crystal, symmetry, system, functional, result
ScTaO4 (scandium tantalate), "P-1, triclinic", +1% axial strain in the [100] direction, DFT-PBEsol, longest Sc–X distance (X = first-shell neighbor) 2.227 angstrom; average strain perpendicular to the loading direction -0.243 %
O7Sc2Ti2, "C2/m, monoclinic", -0.75% isotropic strain within the (010) plane, DFT-r2SCAN, longest Sc–X distance (X = first-shell neighbor) 2.172 angstrom; εzz (z normal to the (010) plane) 0.949 %
AlN4Sc2Y, "P2/m, monoclinic", -4.5% axial strain in the [010] direction, DFT-PBEsol, longest Sc–X distance (X = first-shell neighbor) 2.301 angstrom; average strain perpendicular to the loading direction 1.188 %
InN4Sc3, "C2/m, monoclinic", at p = 6 GPa, DFT-PBE, longest Sc–X distance (X = first-shell neighbor) 2.272 angstrom; relative volume variation -2.947 %
ScHO2, Cmc21, at 2 GPa, r²SCAN+D3(BJ), longest Sc–X distance (X = first-shell neighbor) 2.150 angstrom; relative volume variation -2.316 %
ScInN2, C2/m, +0.8% biaxial strain in the (001) plane, DFT-PBE, longest Sc–X distance (X = first-shell neighbor) 2.319 angstrom; εzz (z normal to the (001) plane) -0.628 %
La3N5Sc2, "C2/m, monoclinic", +0.5% isotropic strain within the (001) plane, DFT-PBEsol, longest Sc–X distance (X = first-shell neighbor) 2.632 angstrom; εzz (z normal to the (001) plane) -0.337 %
InN8Sc6Y, "Cmmm, orthorhombic", -, DFT-PBE, longest Sc–X distance (X = first-shell neighbor) 2.308 angstrom
AlO8ScTa2, "P2, monoclinic", +3% axial strain in the [001] direction, DFT-PBEsol, longest Sc–X distance (X = first-shell neighbor) 2.126 angstrom; average strain perpendicular to the loading direction -0.846 %